formula & symmetry & system & method & E_form [eV] \\
\hline
strontium cobalt nitride (SrCoN) & P4_2/mmc, #131 & neutral N vacancy (V_N), N-rich regime & DFT-r2SCAN & 4.1 \\